Computed values

Ga DB (3 N back-bonds) with Mg on the Ga site, SiO₂ on polar GaN, near-interface, 0.7 Å into the GaN from its (0001) gallium-face interface with SiO₂ (interface 1) / HISS (remark: one site in one model; a hybrid's energy for a metal is a doubtful reference; not checked against measurements) / passivation reaction energy (negative if exothermic) exchanging atoms with hcp Mg and α-Ga (Fermi level at mid-gap of GaN): -1.03 eV